First-principles data

Calculations on gaseous SiEt(OMe) (name: ethyl(methoxo)silicon) with binary-encounter-Bethe (BEB) theory on Hartree-Fock orbitals with an ωB97M-V threshold (remark: not checked against measurements) yield a total electron-impact ionization cross section at 10 eV of 0.508 Å², a total electron-impact ionization cross section at 12 eV of 1.03 Å², a total electron-impact ionization cross section at 15 eV of 2.24 Å², a total electron-impact ionization cross section at 20 eV of 5.05 Å², a total electron-impact ionization cross section at 30 eV of 9.22 Å² and a total electron-impact ionization cross section at 50 eV of 12.6 Å². With binary-encounter-Bethe (BEB) theory on Hartree-Fock orbitals with an ωB97M-V threshold, we obtain for gaseous SiH3(tBu) (name: (tert-butyl)silane) (remark: not checked against measurements) a total electron-impact ionization cross section at 10 eV of 0.00649 Å², a total electron-impact ionization cross section at 12 eV of 0.297 Å², a total electron-impact ionization cross section at 15 eV of 1.54 Å², a total electron-impact ionization cross section at 20 eV of 4.94 Å², a total electron-impact ionization cross section at 30 eV of 10.0 Å² and a total electron-impact ionization cross section at 50 eV of 14.1 Å². Calculations on gaseous VO(OiPr)2 (name: diisopropoxooxovanadium) with binary-encounter-Bethe (BEB) theory on Hartree-Fock orbitals with an ωB97M-V threshold (remark: not checked against measurements; Hartree-Fock's electronic state may differ from DFT's) yield a total electron-impact ionization cross section at 10 eV of 0.107 Å², a total electron-impact ionization cross section at 12 eV of 0.252 Å², a total electron-impact ionization cross section at 15 eV of 1.49 Å², a total electron-impact ionization cross section at 20 eV of 5.94 Å², a total electron-impact ionization cross section at 30 eV of 13.2 Å² and a total electron-impact ionization cross section at 50 eV of 20.0 Å². With binary-encounter-Bethe (BEB) theory on Hartree-Fock orbitals with an ωB97M-V threshold, we obtain for gaseous MgH(OiPr) (name: hydrido(isopropoxo)magnesium) (remark: not checked against measurements) a total electron-impact ionization cross section at 10 eV of 0.155 Å², a total electron-impact ionization cross section at 12 eV of 0.829 Å², a total electron-impact ionization cross section at 15 eV of 2.27 Å², a total electron-impact ionization cross section at 20 eV of 5.26 Å², a total electron-impact ionization cross section at 30 eV of 9.39 Å² and a total electron-impact ionization cross section at 50 eV of 12.6 Å². Calculations on gaseous AlCl2(dmp) (name: dichloro(3-dimethylaminopropyl)aluminium) with binary-encounter-Bethe (BEB) theory on Hartree-Fock orbitals with an ωB97M-V threshold (remark: not checked against measurements) yield a total electron-impact ionization cross section at 10 eV of 0.0754 Å², a total electron-impact ionization cross section at 12 eV of 0.486 Å², a total electron-impact ionization cross section at 15 eV of 2.70 Å², a total electron-impact ionization cross section at 20 eV of 7.86 Å², a total electron-impact ionization cross section at 30 eV of 15.5 Å² and a total electron-impact ionization cross section at 50 eV of 21.9 Å². Calculations on gaseous GeH(GeH3) (name: (germyl)hydridogermanium) with binary-encounter-Bethe (BEB) theory on Hartree-Fock orbitals with an ωB97M-V threshold (remark: not checked against measurements) yield a total electron-impact ionization cross section at 10 eV of 0.407 Å², a total electron-impact ionization cross section at 12 eV of 1.20 Å², a total electron-impact ionization cross section at 15 eV of 2.90 Å², a total electron-impact ionization cross section at 20 eV of 5.28 Å², a total electron-impact ionization cross section at 30 eV of 8.09 Å² and a total electron-impact ionization cross section at 50 eV of 9.44 Å². Calculations on gaseous ReI5 (name: rhenium pentaiodide) with binary-encounter-Bethe (BEB) theory on Hartree-Fock orbitals with an ωB97M-V threshold (remark: not checked against measurements; its ionization threshold is unsure; Hartree-Fock's electronic state may differ from DFT's) yield a total electron-impact ionization cross section at 10 eV of 0.758 Å², a total electron-impact ionization cross section at 12 eV of 3.46 Å², a total electron-impact ionization cross section at 15 eV of 8.87 Å², a total electron-impact ionization cross section at 20 eV of 16.6 Å², a total electron-impact ionization cross section at 30 eV of 25.0 Å² and a total electron-impact ionization cross section at 50 eV of 29.7 Å². With binary-encounter-Bethe (BEB) theory on Hartree-Fock orbitals with an ωB97M-V threshold, we obtain for gaseous MoOCl(OMe) (name: chloro(methoxo)oxomolybdenum) (remark: not checked against measurements; Hartree-Fock's electronic state may differ from DFT's) a total electron-impact ionization cross section at 10 eV of 0.0838 Å², a total electron-impact ionization cross section at 12 eV of 0.249 Å², a total electron-impact ionization cross section at 15 eV of 1.24 Å², a total electron-impact ionization cross section at 20 eV of 3.80 Å², a total electron-impact ionization cross section at 30 eV of 7.74 Å² and a total electron-impact ionization cross section at 50 eV of 11.2 Å². Calculations on gaseous AlF (name: aluminium monofluoride) with binary-encounter-Bethe (BEB) theory on Hartree-Fock orbitals with an ωB97M-V threshold (remark: not checked against measurements) yield a total electron-impact ionization cross section at 10 eV of 0.0432 Å², a total electron-impact ionization cross section at 12 eV of 0.508 Å², a total electron-impact ionization cross section at 15 eV of 1.11 Å², a total electron-impact ionization cross section at 20 eV of 1.96 Å², a total electron-impact ionization cross section at 30 eV of 3.10 Å² and a total electron-impact ionization cross section at 50 eV of 3.84 Å². With binary-encounter-Bethe (BEB) theory on Hartree-Fock orbitals with an ωB97M-V threshold, we obtain for gaseous Zn(OMe) (name: methoxozinc) (remark: not checked against measurements) a total electron-impact ionization cross section at 10 eV of 0.196 Å², a total electron-impact ionization cross section at 12 eV of 0.590 Å², a total electron-impact ionization cross section at 15 eV of 1.35 Å², a total electron-impact ionization cross section at 20 eV of 2.79 Å², a total electron-impact ionization cross section at 30 eV of 4.93 Å² and a total electron-impact ionization cross section at 50 eV of 6.86 Å². Calculations on gaseous MoCl2(OMe) (name: dichloro(methoxo)molybdenum) with binary-encounter-Bethe (BEB) theory on Hartree-Fock orbitals with an ωB97M-V threshold (remark: not checked against measurements; Hartree-Fock's electronic state may differ from DFT's) yield a total electron-impact ionization cross section at 10 eV of 0.0927 Å², a total electron-impact ionization cross section at 12 eV of 0.301 Å², a total electron-impact ionization cross section at 15 eV of 1.65 Å², a total electron-impact ionization cross section at 20 eV of 4.89 Å², a total electron-impact ionization cross section at 30 eV of 9.46 Å² and a total electron-impact ionization cross section at 50 eV of 13.3 Å². With binary-encounter-Bethe (BEB) theory on Hartree-Fock orbitals with an ωB97M-V threshold, we obtain for gaseous Ta(O)H2 (name: dihydridooxotantalum) (remark: not checked against measurements; Hartree-Fock's electronic state may differ from DFT's) a total electron-impact ionization cross section at 10 eV of 0.147 Å², a total electron-impact ionization cross section at 12 eV of 0.344 Å², a total electron-impact ionization cross section at 15 eV of 1.19 Å², a total electron-impact ionization cross section at 20 eV of 2.92 Å², a total electron-impact ionization cross section at 30 eV of 5.01 Å² and a total electron-impact ionization cross section at 50 eV of 6.50 Å². Calculations on gaseous S2Cl2 (name: disulfur dichloride) with binary-encounter-Bethe (BEB) theory on Hartree-Fock orbitals with an ωB97M-V threshold (remark: not checked against measurements) yield a total electron-impact ionization cross section at 10 eV of 0.00580 Å², a total electron-impact ionization cross section at 12 eV of 0.484 Å², a total electron-impact ionization cross section at 15 eV of 1.85 Å², a total electron-impact ionization cross section at 20 eV of 4.89 Å², a total electron-impact ionization cross section at 30 eV of 8.95 Å² and a total electron-impact ionization cross section at 50 eV of 12.1 Å². With binary-encounter-Bethe (BEB) theory on Hartree-Fock orbitals with an ωB97M-V threshold, we obtain for gaseous LaCl2I (name: dichloroiodolanthanum) (remark: not checked against measurements; Hartree-Fock's electronic state may differ from DFT's) a total electron-impact ionization cross section at 10 eV of 0.0786 Å², a total electron-impact ionization cross section at 12 eV of 1.02 Å², a total electron-impact ionization cross section at 15 eV of 3.89 Å², a total electron-impact ionization cross section at 20 eV of 8.12 Å², a total electron-impact ionization cross section at 30 eV of 12.7 Å² and a total electron-impact ionization cross section at 50 eV of 16.0 Å². Calculations on gaseous InMe2(tBu) (name: (tert-butyl)dimethylindium) with binary-encounter-Bethe (BEB) theory on Hartree-Fock orbitals with an ωB97M-V threshold (remark: not checked against measurements) yield a total electron-impact ionization cross section at 10 eV of 0.473 Å², a total electron-impact ionization cross section at 12 eV of 1.18 Å², a total electron-impact ionization cross section at 15 eV of 2.91 Å², a total electron-impact ionization cross section at 20 eV of 7.60 Å², a total electron-impact ionization cross section at 30 eV of 14.3 Å² and a total electron-impact ionization cross section at 50 eV of 19.9 Å². Calculations on gaseous MnF (name: manganese monofluoride) with binary-encounter-Bethe (BEB) theory on Hartree-Fock orbitals with an ωB97M-V threshold (remark: not checked against measurements; Hartree-Fock's electronic state may differ from DFT's) yield a total electron-impact ionization cross section at 10 eV of 0.327 Å², a total electron-impact ionization cross section at 12 eV of 0.628 Å², a total electron-impact ionization cross section at 15 eV of 1.01 Å², a total electron-impact ionization cross section at 20 eV of 1.84 Å², a total electron-impact ionization cross section at 30 eV of 3.04 Å² and a total electron-impact ionization cross section at 50 eV of 4.03 Å². With binary-encounter-Bethe (BEB) theory on Hartree-Fock orbitals with an ωB97M-V threshold, we obtain for gaseous In(OiPr) (name: isopropoxoindium) (remark: not checked against measurements) a total electron-impact ionization cross section at 10 eV of 0.322 Å², a total electron-impact ionization cross section at 12 eV of 0.923 Å², a total electron-impact ionization cross section at 15 eV of 2.20 Å², a total electron-impact ionization cross section at 20 eV of 5.01 Å², a total electron-impact ionization cross section at 30 eV of 9.07 Å² and a total electron-impact ionization cross section at 50 eV of 12.7 Å². Calculations on gaseous Fe(CO)5 (name: pentacarbonyliron) with binary-encounter-Bethe (BEB) theory on Hartree-Fock orbitals with an ωB97M-V threshold (remark: not checked against measurements; its ionization threshold is unsure; Hartree-Fock's electronic state may differ from DFT's) yield a total electron-impact ionization cross section at 10 eV of 0.306 Å², a total electron-impact ionization cross section at 12 eV of 0.647 Å², a total electron-impact ionization cross section at 15 eV of 1.17 Å², a total electron-impact ionization cross section at 20 eV of 2.77 Å², a total electron-impact ionization cross section at 30 eV of 7.47 Å² and a total electron-impact ionization cross section at 50 eV of 12.5 Å². With binary-encounter-Bethe (BEB) theory on Hartree-Fock orbitals with an ωB97M-V threshold, we obtain for gaseous Ir(O2CH)3 (name: tris(formato)iridium) (remark: not checked against measurements; Hartree-Fock's electronic state may differ from DFT's) a total electron-impact ionization cross section at 10 eV of 0.102 Å², a total electron-impact ionization cross section at 12 eV of 0.314 Å², a total electron-impact ionization cross section at 15 eV of 1.23 Å², a total electron-impact ionization cross section at 20 eV of 4.01 Å², a total electron-impact ionization cross section at 30 eV of 9.53 Å² and a total electron-impact ionization cross section at 50 eV of 15.1 Å². Calculations on gaseous SI (name: sulfur monoiodide) with binary-encounter-Bethe (BEB) theory on Hartree-Fock orbitals with an ωB97M-V threshold (remark: not checked against measurements) yield a total electron-impact ionization cross section at 10 eV of 0.146 Å², a total electron-impact ionization cross section at 12 eV of 0.805 Å², a total electron-impact ionization cross section at 15 eV of 2.31 Å², a total electron-impact ionization cross section at 20 eV of 4.56 Å², a total electron-impact ionization cross section at 30 eV of 7.07 Å² and a total electron-impact ionization cross section at 50 eV of 8.59 Å². Calculations on gaseous GeMe3(CH2Ph) (name: (benzyl)trimethylgermane) with binary-encounter-Bethe (BEB) theory on Hartree-Fock orbitals with an ωB97M-V threshold (remark: not checked against measurements) yield a total electron-impact ionization cross section at 10 eV of 0.568 Å², a total electron-impact ionization cross section at 12 eV of 1.62 Å², a total electron-impact ionization cross section at 15 eV of 4.01 Å², a total electron-impact ionization cross section at 20 eV of 9.98 Å², a total electron-impact ionization cross section at 30 eV of 18.7 Å² and a total electron-impact ionization cross section at 50 eV of 25.8 Å². With binary-encounter-Bethe (BEB) theory on Hartree-Fock orbitals with an ωB97M-V threshold, we obtain for gaseous SbCl2(NHMe) (name: dichloro(methylamido)antimony) (remark: not checked against measurements) a total electron-impact ionization cross section at 10 eV of 0.100 Å², a total electron-impact ionization cross section at 12 eV of 0.580 Å², a total electron-impact ionization cross section at 15 eV of 2.34 Å², a total electron-impact ionization cross section at 20 eV of 5.92 Å², a total electron-impact ionization cross section at 30 eV of 10.8 Å² and a total electron-impact ionization cross section at 50 eV of 14.7 Å². Calculations on gaseous HfO (name: hafnium monoxide) with binary-encounter-Bethe (BEB) theory on Hartree-Fock orbitals with an ωB97M-V threshold (remark: not checked against measurements; Hartree-Fock's electronic state may differ from DFT's) yield a total electron-impact ionization cross section at 10 eV of 0.753 Å², a total electron-impact ionization cross section at 12 eV of 1.43 Å², a total electron-impact ionization cross section at 15 eV of 2.55 Å², a total electron-impact ionization cross section at 20 eV of 4.05 Å², a total electron-impact ionization cross section at 30 eV of 5.57 Å² and a total electron-impact ionization cross section at 50 eV of 6.41 Å². With binary-encounter-Bethe (BEB) theory on Hartree-Fock orbitals with an ωB97M-V threshold, we obtain for gaseous TaF2Cl2 (name: dichlorodifluorotantalum) (remark: not checked against measurements; Hartree-Fock's electronic state may differ from DFT's) a total electron-impact ionization cross section at 10 eV of 0.139 Å², a total electron-impact ionization cross section at 12 eV of 0.302 Å², a total electron-impact ionization cross section at 15 eV of 0.930 Å², a total electron-impact ionization cross section at 20 eV of 3.16 Å², a total electron-impact ionization cross section at 30 eV of 6.82 Å² and a total electron-impact ionization cross section at 50 eV of 10.1 Å². Calculations on gaseous AlMe3(thf) (name: trimethyl(tetrahydrofuran)aluminium) with binary-encounter-Bethe (BEB) theory on Hartree-Fock orbitals with an ωB97M-V threshold (remark: not checked against measurements) yield a total electron-impact ionization cross section at 10 eV of 0.490 Å², a total electron-impact ionization cross section at 12 eV of 1.28 Å², a total electron-impact ionization cross section at 15 eV of 3.35 Å², a total electron-impact ionization cross section at 20 eV of 8.45 Å², a total electron-impact ionization cross section at 30 eV of 16.0 Å² and a total electron-impact ionization cross section at 50 eV of 22.3 Å². Calculations on gaseous Hf(OMe)3(SMe) (name: (methanethiolato)trimethoxohafnium) with binary-encounter-Bethe (BEB) theory on Hartree-Fock orbitals with an ωB97M-V threshold (remark: not checked against measurements; Hartree-Fock's electronic state may differ from DFT's) yield a total electron-impact ionization cross section at 10 eV of 0.398 Å², a total electron-impact ionization cross section at 12 eV of 1.16 Å², a total electron-impact ionization cross section at 15 eV of 3.41 Å², a total electron-impact ionization cross section at 20 eV of 7.98 Å², a total electron-impact ionization cross section at 30 eV of 15.2 Å² and a total electron-impact ionization cross section at 50 eV of 21.4 Å². Calculations on gaseous GeBr2I2 (name: dibromodiiodogermane) with binary-encounter-Bethe (BEB) theory on Hartree-Fock orbitals with an ωB97M-V threshold (remark: not checked against measurements) yield a total electron-impact ionization cross section at 10 eV of 0.0466 Å², a total electron-impact ionization cross section at 12 eV of 1.14 Å², a total electron-impact ionization cross section at 15 eV of 4.74 Å², a total electron-impact ionization cross section at 20 eV of 10.2 Å², a total electron-impact ionization cross section at 30 eV of 16.4 Å² and a total electron-impact ionization cross section at 50 eV of 20.2 Å². Calculations on gaseous Hf(OMe)4(AsH3) (name: (arsine)tetramethoxohafnium) with binary-encounter-Bethe (BEB) theory on Hartree-Fock orbitals with an ωB97M-V threshold (remark: not checked against measurements; Hartree-Fock's electronic state may differ from DFT's) yield a total electron-impact ionization cross section at 10 eV of 0.107 Å², a total electron-impact ionization cross section at 12 eV of 0.604 Å², a total electron-impact ionization cross section at 15 eV of 2.84 Å², a total electron-impact ionization cross section at 20 eV of 8.06 Å², a total electron-impact ionization cross section at 30 eV of 16.3 Å² and a total electron-impact ionization cross section at 50 eV of 23.6 Å². Calculations on gaseous Si(OH)(OEt) (name: ethoxo(hydroxo)silicon) with binary-encounter-Bethe (BEB) theory on Hartree-Fock orbitals with an ωB97M-V threshold (remark: not checked against measurements) yield a total electron-impact ionization cross section at 10 eV of 0.125 Å², a total electron-impact ionization cross section at 12 eV of 0.516 Å², a total electron-impact ionization cross section at 15 eV of 1.39 Å², a total electron-impact ionization cross section at 20 eV of 3.63 Å², a total electron-impact ionization cross section at 30 eV of 7.25 Å² and a total electron-impact ionization cross section at 50 eV of 10.4 Å². With binary-encounter-Bethe (BEB) theory on Hartree-Fock orbitals with an ωB97M-V threshold, we obtain for gaseous In(OSiH3) (name: (siloxo)indium) (remark: not checked against measurements) a total electron-impact ionization cross section at 10 eV of 0.0296 Å², a total electron-impact ionization cross section at 12 eV of 0.490 Å², a total electron-impact ionization cross section at 15 eV of 1.67 Å², a total electron-impact ionization cross section at 20 eV of 3.79 Å², a total electron-impact ionization cross section at 30 eV of 6.57 Å² and a total electron-impact ionization cross section at 50 eV of 8.91 Å². Calculations on gaseous Zr(allyl)Cl3 (name: (allyl)trichlorozirconium) with binary-encounter-Bethe (BEB) theory on Hartree-Fock orbitals with an ωB97M-V threshold (remark: not checked against measurements; Hartree-Fock's electronic state may differ from DFT's) yield a total electron-impact ionization cross section at 10 eV of 0.146 Å², a total electron-impact ionization cross section at 12 eV of 0.491 Å², a total electron-impact ionization cross section at 15 eV of 2.42 Å², a total electron-impact ionization cross section at 20 eV of 7.06 Å², a total electron-impact ionization cross section at 30 eV of 13.4 Å² and a total electron-impact ionization cross section at 50 eV of 18.5 Å². With binary-encounter-Bethe (BEB) theory on Hartree-Fock orbitals with an ωB97M-V threshold, we obtain for gaseous AlEt3 (name: triethylaluminium) (remark: not checked against measurements) a total electron-impact ionization cross section at 10 eV of 0.353 Å², a total electron-impact ionization cross section at 12 eV of 1.08 Å², a total electron-impact ionization cross section at 15 eV of 3.00 Å², a total electron-impact ionization cross section at 20 eV of 7.76 Å², a total electron-impact ionization cross section at 30 eV of 14.4 Å² and a total electron-impact ionization cross section at 50 eV of 19.6 Å².